DFT results

According to r2SCAN+rVV10, the band of the rock of CH3 bonded to N (mixed with the antisymmetric N-C stretch of CH3 bonded to N; the 3rd highest in wavenumber of 3 such; 6 modes per cell) at the reacting site after the step Ge-O-H* + Hf(NMe2)4 → Ge-O-Hf(NMe2)3* + HNMe2 (earlier: GeCl4 binds at O-H and loses Cl as HCl, then H2O replaces the grafted group's Cl with OH, releasing HCl (three times)) on α-cristobalite SiO2(101) with 4.9 single silanols per nm² (1.6 nm² cell) (remark: such values missed their lab check in r2SCAN+rVV10; the product may have lower forms) has a harmonic wavenumber (intensity-weighted mean) of 1079 cm-1 and a harmonic wavenumber with D in place of H of 830 cm-1.